- H interstitial in low-density amorphous InGaZnO₄ (4.75 g/cm³), 168-atom sample no. 3: HSE06 + transition-state theory with r²SCAN prefactors (remark: a learned potential made the glass; the activation energy is too high, to judge by measurements) common logarithm of the defect's effective diffusion coefficient in cm² s⁻¹, 100 °C, E_F = E_C, trapping at charge -1 included -23.4, common logarithm of the defect's effective diffusion coefficient in cm² s⁻¹, 200 °C, E_F = E_C, trapping at charge -1 included -18.8, common logarithm of the defect's effective diffusion coefficient in cm² s⁻¹, 300 °C, E_F = E_C, trapping at charge -1 included -15.8, common logarithm of the defect's effective diffusion coefficient in cm² s⁻¹, 400 °C, E_F = E_C, trapping at charge -1 included -13.6
- pseudomorphic In₀.₅Ga₀.₅P layer on a GaAs(001) substrate, mean line of the regular Ga atoms inside the In0.5Ga0.5P in a stack: PBEsol on HSE06 geometries (remark: one small model of the interface; the alloy is an ordered stand-in) spread (standard deviation) of initial-state 2p core-level shifts among gallium atoms 0.01 eV